Calculated properties

At the RPBE ΔSCF on r²SCAN+rVV10 geometries level, a Ti atom (bonded to 4 Cl, and to N of the surface) of intact adsorbed TiCl4 on bare TiN(100) surface (0.86 nm⁻² coverage) (remark: its lab check passed, but had no case like this; its calibration, in a metal, may not carry over; less sure for a transition metal in a compound) shows a Ti 2p3/2 core-level binding energy relative to EF (calibrated against one experimental peak) of 454.83 eV.
According to RPBE ΔSCF on r²SCAN+rVV10 geometries, a surface Ti atom (bonded to 8 Si, and to N of the adsorbate; 0.1 Å below the adsorbate-free surface's top heavy atom) beside reacted N2O (split into N2 (on Ti) and O (on Si and Ti)) on clean (001)-oriented C54 TiSi2 surface (0.64 nm⁻² coverage) (remark: its lab check passed, but had no case like this; the thin slab distorts; the surface is metastable, as it has a lower form; its calibration, in a metal, may not carry over; other products may be lower) has a Ti 2p3/2 core-level binding energy relative to EF (calibrated against one experimental peak) of 453.64 eV.